Calculated properties

We ran r2SCANh on InGa$_{16}$Al$_{15}$As$_{32}$ (space group I$\bar{4}$2m) and found that its total magnetic moment per atom is 0.0 μB/atom.

We ran r²SCAN on Zr$_4$Fe$_2$N (space group Fd$\bar{3}$m) and found that its density ρ is 7.08 g/cm³, its ΔE vs. competing phases is 55 meV atom⁻¹, its crystal binding energy relative to isolated atoms is 5.89 eV per atom and its DOS at the Fermi level is 0.72 per eV per atom.

We ran HSE on CuIn$_{31}$P$_{32}$ (space group P$\bar{4}$3m) and found that its computed band gap E$_g$ is 0.0 eV.

We ran r²SCAN on a Zr$_3$N$_2$(01$\bar{1}$2) slab (space group R$\bar{3}$c) (remark: on (01−12), with the saddle 0.34 eV below the gas) and found that its r2SCAN H$_2$(g) dissociative chemisorption barrier is 0 eV.

When a ZnInPS(11$\bar{2}$0) slab (space group R3m) is calculated with HSE06, as a correction to r2SCAN+rVV10, the HSE06 depth of the valence band maximum below the vacuum level is 5.63 eV and the EA (HSE06, most stable surface) is 3.86 eV.

We ran r²SCAN on the (211) surface of MnPt7 (space group Fm-3m) and found that its γ$_{surf}$ is 2.0 J m⁻².

When a Nb$_3$Ni(1 1 1) slab (space group Pm$\bar{3}$n) is calculated with r²SCAN, the CH$_4$ adsorption energy ΔE$_{ads}$ in the molecular state from r2SCAN is -0.26 eV.

We ran the study of doping limits (r2SCAN, against HSE06's band edges) on Ag2CuPS4 (space group I-4) and found that its n-type pinning energy below the CBM is 1.235 eV and its p-type Fermi-level pinning energy above the valence-band maximum is -0.41 eV.